Compound & Symmetry & Theory & Second-order elastic constant C33 [GPa] & Second-order elastic constant C44 [GPa] & νH & vL (polycrystal) [km s⁻¹] & vt (polycrystal) [km s⁻¹] & Debye characteristic temperature from elastic data [K] \\
\hline
RuSi & R-3m & DFT-r2SCAN & 388.8 & 163.0 & 0.313 & 7.151 & 3.734 & 537.3 \\
ScRhGaAl4 & P4/mmm & DFT-HSE06 & 205.8 & 68.85 & 0.243 & 6.545 & 3.812 & 492.0 \\